| Compound | Symmetry | Method | Result |
|---|---|---|---|
| In5Cl9 | R-3c | r2SCAN | band gap Eg neglecting spin-orbit coupling (r2SCAN) 3.11 eV |
| Ca2P2S6 | R-3 | HSE06 | calculated direct band gap 3.86 eV; calculated band gap with SOC 3.78 eV |
| Cu3AsO4 | P-43m | r2SCAN | mean Bader charge on copper atoms 0.74 e; mean Bader charge on arsenic atoms 2.67 e; mean Bader charge on oxygen atoms -1.22 e |
| IrRuCoW | Pmmm | r2SCAN | real part of the dielectric function at 633 nm -3.4; dielectric loss factor ε″ at 633 nm wavelength 55 |